{"compound": "Ge2SbGaTe5", "space_group": "P3m1", "system": "+1.5% biaxial strain in the (0001) plane, other dimensions held", "method": "rev-vdW-DF2", "density of states N(E) averaged over approximately EF ± 0.2 eV [states/eV per atom]": 0.285}
{"compound": "MoGeSi", "space_group": "P4/mmm", "method": "PBEsol", "density of states N(E) averaged over approximately EF ± 0.2 eV [states/eV per atom]": 0.148}